## elementary step CCCH$_{2}$CC(O)O* + * → CCH$_{2}$CC(O)O* + C* on Ir(100)
RPBE//rev-vdW-DF2 results
remark: not checked against measurements
reaction energy for separately adsorbed reactants and products: -0.58 eV

## cyclo[CH(SiI$_{3}$)CHCHCHCH]* → cyclo[CH(SiI$_{2}$)CHCHCHCH]* + I* step on C54-TiSi$_{2}$(131) (Si/Ti termination, axes a < b < c)
rev-vdW-DF2 results
remark: not checked against measurements
reaction energy for separately adsorbed reactants and products: -2.16 eV